Simulation summary

With DFT (PBE), we obtain for a Zn$_{3}$SnMg$_{2}$S$_{3}$Se$_{3}$(10$\bar{1}$0) slab (P31m) (t$_{film}$ = 12.1 Å) an electron affinity of 3.48 eV.
As measured, Ag (Fm-3m) has a mean surface energy of 1.12 J/m² (solid at melting point). Calculations on an elemental silver(001) slab (Fm$\bar{3}$m) (t$_{film}$ = 6.1 Å) with DFT (PBEsol) yield a surface energy of 1.14 J/m².
With LDA+SOC, we obtain for a 2D slab of Mo$_{2}$S$_{3}$Se (Pm) (2-layer slab) (remark: doubtful) an ionization potential of 5.20 eV.
Calculations on SnGaCo$_{3}$S$_{2}$ (R$\bar{3}$m) with DFT (PBEsol) yield a lattice constant a of 5.198 Å and a lattice constant c of 12.76 Å.
With r²SCAN+D3(BJ)-ATM, we obtain for a neutral vacancy on the Cd sublattice ($\mathrm{V_{Cd}}$) (site 1 of 2) in Cd$_{2}$Li$_{4}$SiGeO$_{8}$ (Pm) (cell size N$_{atoms}$ = 32) a net spin moment of the cell of 2 μB and a largest spin moment on one atom of 0.356 μB.
Calculations on Ge$_{3}$C (P$\bar{6}$m2) with DFT (r2SCAN) yield a density of states within about 0.2 eV of the Fermi level of 0.219 states/eV per atom.
Calculations on a NiCoMoSi$_{3}$(11$\bar{2}$0) slab (R3m) (t$_{film}$ = 7.5 Å) with DFT (PBEsol) yield a surface energy of 2.11 J/m².
With DFT (LDA), we obtain for a 2D slab of H$_{4}$SnN$_{2}$F$_{2}$ (C2/m) (2-layer slab) an electron affinity of 2.75 eV.